First-principles data

With DFT-PBEsol, we obtain for O substituting for F in SrMoF6 (space group R-3) (16.7% O) a density of states within about 0.4 eV of the Fermi level of 0.064 states/eV per atom, a spin polarisation near the Fermi level of 66.64 %, a net spin moment of the cell of 1 μB and a largest spin moment on one atom of 0.508 μB.
Calculations on a mercury-on-indium substitution (Hg_In) in Ag₅InSn (space group #15) (1-in-4 replacement) with revTPSS yield a density of states within about 0.4 eV of the Fermi level of 0.262 states/eV per atom.
With DFT-HSE06, we obtain for Ti₂W₅C₃N₄ (space group #156) a density of states within about 0.4 eV of the Fermi level of 0.272 states/eV per atom, a shear modulus (Hill average) of 213.6 GPa, a Young's modulus (Hill average) of 536.2 GPa, an elastic constant C11 of 640.2 GPa, an elastic constant C12 of 267.9 GPa and an elastic constant C13 of 162.5 GPa.
With DFT-PBEsol, we obtain for LiCu4Zn4 (space group I4/mmm) a density of states within about 0.4 eV of the Fermi level of 0.268 states/eV per atom.
With MS-PBEl, we obtain for Ti₂RhSi₂ (space group #127) a density of states within about 0.4 eV of the Fermi level of 0.498 states/eV per atom.
With optPBE-vdW, we obtain for T′-La2CuO4 (space group I4/mmm) a density of states within about 0.4 eV of the Fermi level of 0.233 states/eV per atom.
Calculations on Ti substituting for V in V4AlSe8 (space group F-43m) (1 in 8) with DFT-HSE06 (remark: doubtful: the cells may be in different spin or electronic states, so their differences needn't come from the stated change) yield a density of states within about 0.4 eV of the Fermi level of 0.015 states/eV per atom, a net spin moment of the cell of 13 μB and a largest spin moment on one atom of 1.917 μB.
Calculations on a neutral missing aluminum atom (v_Al) in TiTaAl₂ (space group #123) (simulation box of 32 atoms) with DFT-PBEsol yield a density of states within about 0.4 eV of the Fermi level of 0.663 states/eV per atom.
Calculations on a neutral missing rhodium atom (v_Rh) (14-fold site) in Rh₃Ga₄ (space group #166) (simulation box of 28 atoms) with HISS yield a density of states within about 0.4 eV of the Fermi level of 0.343 states/eV per atom.
With HSE06+D3(BJ), we obtain for a neutral missing sulfur atom (Va_S) (site 4 of 7) in W₃VS₇Te (space group #156) (simulation box of 36 atoms) a density of states within about 0.4 eV of the Fermi level of 0.050 states/eV per atom, a spin polarisation near the Fermi level of -28.41 %, a net spin moment of the cell of 2.997 μB and a largest spin moment on one atom of 1.024 μB.
Calculations on an aluminum-on-platinum substitution (Al_Pt) (site 2 of 3) in FePt₅ (space group #12) (1-in-40 replacement) with DFT-r2SCAN yield a density of states within about 0.4 eV of the Fermi level of 0.820 states/eV per atom, a spin polarisation near the Fermi level of -0.22 %, a net spin moment of the cell of 0.297 μB and a largest spin moment on one atom of 3.519 μB.
With DFT-PBEsol, we obtain for Hf4SnC2Bi (space group P-6m2) (remark: doubtful) a density of states within about 0.4 eV of the Fermi level of 0.382 states/eV per atom.
Calculations on neutral germanium on the palladium site (Ge_Pd) in Ca₃PdGa₃Ge₂ (space group #157) (simulation box of 54 atoms) with DFT-r2SCAN yield a density of states within about 0.4 eV of the Fermi level of 0.240 states/eV per atom.
With TM, we obtain for tungsten mononitride (space group #109) a density of states within about 0.4 eV of the Fermi level of 0.409 states/eV per atom.
With MS-B86bl, we obtain for neutral interstitial chlorine (Clᵢ) in NaMoCl₆ (space group #148) (simulation box of 32 atoms) a density of states within about 0.4 eV of the Fermi level of 0.316 states/eV per atom, a spin polarisation near the Fermi level of 91.63 %, a net spin moment of the cell of 2.999 μB and a largest spin moment on one atom of 0.907 μB.
With DFT-PBEsol, we obtain for a neutral Al vacancy (next to 4 Al, 1 Nb and 7 Ti) in Ti5NbAl6 (space group Immm) (36-atom cell) a density of states within about 0.4 eV of the Fermi level of 0.841 states/eV per atom.
With DFT-r2SCAN, we obtain for a phosphorus-on-antimony substitution (P_Sb) (site 4 of 4) in In₅GaAs₂Sb₄ (space group #6) (1-in-8 replacement) a density of states within about 0.4 eV of the Fermi level of 0.471 states/eV per atom.
Calculations on a lead-on-tin substitution (Pb_Sn) in Ti₂ZnSn (space group #123) (1-in-8 replacement) with DFT-HSE06 yield a density of states within about 0.4 eV of the Fermi level of 0.507 states/eV per atom.
With DFT-PBEsol, we obtain for a tin-on-hafnium substitution (Sn_Hf) (15-fold site) in Hf₃Se (space group #63) (1-in-18 replacement) a density of states within about 0.4 eV of the Fermi level of 0.671 states/eV per atom.
With r²SCAN+D3(BJ), we obtain for BiSb₂Te₄ (space group #166) (remark: doubtful) a density of states within about 0.4 eV of the Fermi level of 0.451 states/eV per atom.
With MS-B86bl, we obtain for a tungsten-on-molybdenum substitution (W_Mo) in MoAl₅ (space group #182) (1-in-6 replacement) a density of states within about 0.4 eV of the Fermi level of 0.191 states/eV per atom.
Calculations on neutral interstitial scandium (Scᵢ) in Sc₂Rh₅P₂ (space group #123) (simulation box of 36 atoms) with r²SCAN+SOC yield a density of states within about 0.4 eV of the Fermi level of 0.466 states/eV per atom.
With r²SCAN+rVV10, we obtain for a ruthenium-on-chromium substitution (Ru_Cr) in cubic Laves phase TiCr₂ (1-in-16 replacement) a density of states within about 0.4 eV of the Fermi level of 0.613 states/eV per atom.
Calculations on a neutral Mo-on-Se antisite (site 2 of 5) in a sheet of NbMo4SSe9 (30-atom cell) with DFT-HSE06 yield a density of states within about 0.4 eV of the Fermi level of 0.021 states/eV per atom.
With SOGGA, we obtain for Mg2Zr2Ti (space group I4/mmm) a density of states within about 0.4 eV of the Fermi level of 0.774 states/eV per atom.
With DFT-r2SCAN, we obtain for a gallium-on-zinc substitution (Ga_Zn) in HfZrZn₄ (space group #216) (1-in-16 replacement) a density of states within about 0.4 eV of the Fermi level of 0.891 states/eV per atom.
With BLYP, we obtain for MoPt (space group Pmma) a density of states within about 0.4 eV of the Fermi level of 0.701 states/eV per atom.
Calculations on Zr substituting for V in ZnV2O4 (space group I41/amd) (1 in 8) with DFT-PBEsol yield a density of states within about 0.4 eV of the Fermi level of 0.515 states/eV per atom, a spin polarisation near the Fermi level of 1.08 %, a net spin moment of the cell of 1.433 μB and a largest spin moment on one atom of 1.645 μB.
With HISS, we obtain for A15 Ta₃Sn a density of states within about 0.4 eV of the Fermi level of 0.726 states/eV per atom.
With DFT (LDA), we obtain for Mg₆AgGa (space group #69) a density of states within about 0.4 eV of the Fermi level of 0.381 states/eV per atom.
Calculations on a tantalum-on-zirconium substitution (Ta_Zr) (next to 3 Bi, 3 Ga and 2 Zr) in Zr₁₀Ga₃Bi₃ (space group #189) (doped with 5% tantalum) with TM yield a density of states within about 0.4 eV of the Fermi level of 0.648 states/eV per atom.
With OFR2, we obtain for Cr₄GeC₂As (space group #187) a density of states within about 0.4 eV of the Fermi level of 0.830 states/eV per atom, a spin polarisation near the Fermi level of 19.79 % and a largest spin moment on one atom of 1.249 μB.